Simulation summary

Compound & Space group & Method & States at Fermi level with spin-orbit coupling [per eV per atom] \\
\hline
CrMn₂Tl₃Se₆ & C2/m & r2SCAN & 0.37 \\
LaPt2Ga2 & I4/mmm & r2SCAN & 0.65 \\